DFT results

r2SCAN+rVV10 gives an inhibitor layer of FC6H4NH2 (bound by FC6H4NH2 + OH* → C6H5NF* + H2O) on amorphous SiO2 with 4.1 OH per nm² (1.45 nm² cell) (remark: this method missed its lab check on layers' densities and losses; one patch of a glass that a learned potential made; the full layer is unfavourable at 200 °C and 100 Pa; the slab has a lower form; this layer may not form) a saturation coverage (until sites run out or further molecules gain over 0.6 eV less than the first) of 3.4 molecules per nm².